formula  space group  system  theory  remark  average displacement of first-nearest-neighbor atoms away from the defect site [angstrom]  greatest distance moved by any host atom [angstrom]
Ru2CoNi  #187  V(Co)⁰, periodic cell with 36 atoms  DFT-r2SCAN  doubtful  -0.002  0.039